| formula | case | functional | remark | W 4f7/2 BE (vs. E<sub>F</sub>, one-point calibration to experiment) [eV] | binding energy offset of the tungsten 4f7/2 photoemission peak from the substrate's own peak [eV] | initial-state contribution to the substrate-referenced tungsten 4f7/2 binding-energy shift [eV] | relaxation contribution to the W 4f7/2 chemical shift with respect to the substrate peak [eV] |
|---|---|---|---|---|---|---|---|
| O(2×1)/W(110) with threefold-hollow adsorption at θ_O = 0.5 | surface W atom (bonded to 2 O and 10 W, and to O of the adsorbate; 1.1 Å below the adsorbate-free surface's top heavy atom; one of 2 alike) beside reacted MoO2Cl2 (split into ClMoO2 (on W) and Cl (on W)), θ = 0.88 nm⁻² | r2SCAN ΔSCF on r2SCAN+rVV10 geometries | its lab check passed, but had no case like this; other products may be lower | 31.95 | 0.56 | 0.69 | -0.13 |